DFT results

| Crystal | Symmetry | Method | Static k value | lab value |
|---|---|---|---|---|
| alpha-Ge$_{3}$N$_{4}$ | - | r²SCAN | 9.2 | Ge3N4 (phase not stated): static permittivity = 6.5 (film) |
| AgC$_{3}$O$_{2}$N$_{4}$H$_{3}$ | P-1 | r2SCAN and r2SCAN+rVV10 | 5.1 | - |
| AgRhF$_{5}$ | C2/c | PBEsol+U | 6.8 | - |
| Nd$_{2}$SiO$_{5}$ | P2$_{1}$/c | r²SCAN | 12.7 | - |
| pyrite-type MgSe$_{2}$ | - | r²SCAN | 10.1 | - |
| CuTiO3 | P-1 | r2SCAN and HSE06 | 22.3 | - |
| Mg$_{2}$ZnCrN$_{4}$ | I-42m | r²SCAN | 14.0 | - |
| K2PuCl6 | P-1 | r2SCAN+rVV10 and HSE06 | 6.2 | - |